First-principles data

HfFeAl5 (space group P4/mmm), -3.6% biaxial strain in the (110) plane
functional: rMS-RPBEl
volume per atom: 15.4 Å³/atom

Hg2Cd4S3Se3 (space group P3m1, trigonal), at 3 GPa
functional: TASK
calculated Eg: 1.20 eV

ZrSnS4 (space group P-4m2)
functional: GGA-PBEsol
volume per atom: 23.0 Å³/atom

Cs2PdS2 (space group Cmc21), -2.4% biaxial strain in the (100) plane
functional: HSE
volume per atom: 29.1 Å³/atom

TaV3Co4Si4 (space group Pm, monoclinic)
functional: PET-OMat-S (machine-learned potential)
formation energy per atom: -0.62 eV per atom

Pd2As (space group Cmc21)
functional: r2SCAN+rVV10
density of states N(E) averaged over approximately EF ± 0.4 eV: 0.361 states/eV per atom

Co4Ga (space group I4/m), spins ferromagnetic
functional: GGA-PBEsol
volume per atom: 10.9 Å³/atom

ordered Ag2In0.5Ga0.5BS4 (space group C2, monoclinic)
functional: HSE
crystallographic density Dx: 4.749 g/cc
mean NN distance: 2.146 angstrom
a-axis lattice constant: 7.972 angstrom
unit-cell parameter b: 9.825 angstrom
lattice constant c: 7.983 angstrom
β (conventional cell): 90.01 deg

HfTiNbGe (space group P4mm, tetragonal)
functional: HSE
volume per atom: 17.7 Å³/atom

Al4Te3O3 (space group Cm, monoclinic)
functional: HSE
crystallographic density Dx: 4.151 g/cc
mean NN distance: 2.048 angstrom
a-axis lattice constant: 10.79 angstrom
unit-cell parameter b: 6.873 angstrom
lattice constant c: 6.680 angstrom
β (conventional cell): 119.5 deg

C5FeO5 (space group C2/c, monoclinic), +2% biaxial strain in the (001) plane, other dimensions held
functional: HSE06+D3
remark: doubtful
hole effective mass mh* harmonically averaged over directions: 7.614 mₑ

NbMoTe4 (space group Amm2)
functional: LDA
density of states N(E) averaged over approximately EF ± 0.2 eV: 0.616 states/eV per atom

CH6N4O4 (space group P21/c, monoclinic), at 4 GPa
functional: DD-r2SCANH
remark: doubtful: the step to a band edge, which was taken from another method's bands, may not hold here
calculated direct gap Eg,dir: 4.923 eV

Sc3TaCo4 (space group P4/mmm, tetragonal), -2% biaxial strain in the (001) plane
functional: r²SCAN
lattice strain perpendicular to the (001) planes: 2.479 %

Ba2TiNbO6 (space group P4/mmm)
functional: r²SCAN
density of states N(E) averaged over approximately EF ± 0.2 eV: 0.231 states/eV per atom

Na3PuO4 (space group Fmmm, orthorhombic)
functional: SOGGA
highest spin moment of any atom: 3.298 Bohr magnetons

Mn2NiMoO6 (space group R3), at 6 GPa
functional: HSE
remark: doubtful
calculated Eg: 0.00 eV

hexagonal plutonium(III) oxide
functional: r²SCAN
remark: doubtful
density of states N(E) averaged over approximately EF ± 0.2 eV: 0.842 states/eV per atom
spin polarization around the Fermi energy: 100 %

Fe3Se3S (space group R-3m, rhombohedral)
functional: SCAN
net spin moment: 1.21 Bohr magnetons per atom

carborundum (space group P3m1, trigonal)
functional: GGA-PBEsol
static dielectric constant: 10.6
lab value: SiC (cubic): static permittivity 9.72 (298 K, from infrared)

CdZn2S2Se (space group R3m, rhombohedral)
functional: PET-OMAD-S (machine-learned potential)
volume per atom: 22.0 Å³/atom

AgIn2Cl7 (space group R-3m, rhombohedral)
functional: GGA-PBEsol
volume per atom: 23.4 Å³/atom

Hg3BeS2Se2 (space group Cmm2)
functional: GGA-PBEsol
formation energy per atom: -0.37 eV per atom

ordered SnTe0.25S1.75 (space group P3m1, trigonal)
functional: r2SCAN+D3(BJ)
hole effective mass mh* harmonically averaged over directions: 0.521 mₑ